Simulation summary

monoclinic Au2 Fe1 La6 (P21/c, monoclinic) by r²SCAN → field gradient Vzz (Fe) 2.96 ×10²¹ V/m², field gradient's asymmetry (Fe) 0.39
monoclinic Ni3 Sb5 Sn1 (P2/m, monoclinic) by r²SCAN → field gradient Vzz (Sn) -9.82 ×10²¹ V/m², field gradient's asymmetry (Sn) 0.61